Calculated properties

compound  system  theory  lowest zone-centre optic mode frequency (negative when imaginary) [1/cm]
C49 TiSi₂  ε_biax = -1% in the (100) plane  r2SCAN  198.8